Calculated properties

Crystal; Symmetry; Functional; Result
La2PtZnIn; P21/m; r2SCAN; "elastic constant C11 70.6 GPa; elastic constant C12 45.9 GPa; elastic constant C13 44.6 GPa; elastic constant C22 101 GPa; elastic constant C23 46.4 GPa; elastic constant C33 90.4 GPa"
La4Rh3Ge; Pmm2; r2SCAN; "elastic constant C11 94.1 GPa; elastic constant C12 53.1 GPa; elastic constant C13 78.1 GPa; elastic constant C22 94.3 GPa; elastic constant C23 72.3 GPa; elastic constant C33 88.6 GPa"
beta-Ge3N4; P63/m; r2SCAN; "elastic constant C11 319 GPa; elastic constant C12 164 GPa; elastic constant C13 97.4 GPa; elastic constant C33 436 GPa; elastic constant C44 72.4 GPa"
Y2GeSi; Amm2; r2SCAN; "elastic constant C11 174 GPa; elastic constant C12 68.5 GPa; elastic constant C13 21.8 GPa; elastic constant C22 168 GPa; elastic constant C23 40.4 GPa; elastic constant C33 201 GPa"
Cu5AgZn2; Amm2; r2SCAN; "elastic constant C11 241 GPa; elastic constant C12 89.4 GPa; elastic constant C13 92.2 GPa; elastic constant C22 208 GPa; elastic constant C23 122 GPa; elastic constant C33 199 GPa"
SrDy2O4; Pnma; r2SCAN; "elastic constant C44 74.3 GPa; elastic constant C55 62.3 GPa; elastic constant C66 61.3 GPa"
vanadium(IV) oxide(B); -; r2SCAN+U; elastic constant C46 -6.9 GPa
Ba2CaPd4Ge3; P-4m2; r2SCAN; "elastic constant C11 109 GPa; elastic constant C12 46.0 GPa; elastic constant C13 59.2 GPa; elastic constant C33 95.3 GPa; elastic constant C44 24.1 GPa; elastic constant C66 21.6 GPa"
TiFe6Si5; Immm; r2SCAN; "elastic constant C11 493 GPa; elastic constant C12 150 GPa; elastic constant C13 167 GPa; elastic constant C22 516 GPa; elastic constant C23 146 GPa; elastic constant C33 485 GPa"
Ge11Si18P3; P1; r2SCAN; "elastic constant C11 139 GPa; elastic constant C12 58.1 GPa; elastic constant C13 57.8 GPa; elastic constant C22 126 GPa; elastic constant C23 61.7 GPa; elastic constant C33 122 GPa"
HfCoCu; Cmcm; r2SCAN; "elastic constant C11 245 GPa; elastic constant C12 139 GPa; elastic constant C13 155 GPa; elastic constant C22 251 GPa; elastic constant C23 131 GPa; elastic constant C33 237 GPa"
VRe2O9; Cmc21; r2SCAN+U+rVV10; "elastic constant C11 109 GPa; elastic constant C12 29.4 GPa; elastic constant C13 22.2 GPa; elastic constant C22 52.5 GPa; elastic constant C23 16.9 GPa; elastic constant C33 55.3 GPa"
C4H5O4NS; P-1; r2SCAN+rVV10; "elastic constant C24 -1.6 GPa; elastic constant C25 -4.3 GPa; elastic constant C26 3.9 GPa; elastic constant C34 -4.9 GPa; elastic constant C35 -1.8 GPa; elastic constant C36 -1.5 GPa"
La5Sn; Cmmm; r2SCAN; "elastic constant C11 52.1 GPa; elastic constant C12 20.5 GPa; elastic constant C13 28.9 GPa; elastic constant C22 54.6 GPa; elastic constant C23 23.2 GPa; elastic constant C33 49.0 GPa"
AgScSi2O6; C2/c; r2SCAN; "elastic constant C11 189 GPa; elastic constant C12 98.1 GPa; elastic constant C13 62.1 GPa; elastic constant C22 193 GPa; elastic constant C23 89.5 GPa; elastic constant C33 258 GPa"
Ca3Fe2O6; I4/mmm; r2SCAN+U; "elastic constant C11 193 GPa; elastic constant C12 152 GPa; elastic constant C13 72.0 GPa; elastic constant C33 227 GPa; elastic constant C44 54.5 GPa; elastic constant C66 105 GPa"